Computed values

When titanium-doped ZrO2 in the polar Pca2_1 phase, Ti on 6.25% of cation sites (epitaxially strained to the (111) plane of the polar phase at -1% biaxial strain, in its own lowest-energy orientation, single Zr30Ti2O64 SQS) is calculated with r2SCAN+rVV10 (remark: not checked against measurements), the energy relative to the polar Pca21 film is 0.0 meV per formula unit.

When the polar Pca2₁ phase of ZrO2 with 3.12 cat.% Sr and compensating vacancies on 1.56% of O sites (epitaxially strained to the (001) plane of the polar phase at 0% biaxial strain, in its own lowest-energy orientation, single Zr31SrO63 SQS) is calculated with DFT (PBEsol) (remark: not checked against measurements), the energy relative to the polar Pca21 film is 0.0 meV per formula unit.

When the antipolar Pbca phase of Hf0.5Zr0.5O2 with La substituted on 6.25% of the cation sites and 1.56% of the O sites vacant for charge compensation (epitaxially strained to the (001) plane of the polar phase at +3% biaxial strain, in its own lowest-energy orientation, single Hf15Zr15La2O63 SQS) is calculated with DFT (PBEsol) (remark: not checked against measurements), the energy relative to the polar Pca21 film is -19.5 meV per formula unit.

When HfO2 in space group Pca2₁ (No. 29) (on a (011) polar-phase template at +1% epitaxial strain, each phase in its own minimum-energy orientation) is calculated with r2SCAN+rVV10 (remark: not checked against measurements), the energy relative to the polar Pca21 film is 0.0 meV per formula unit.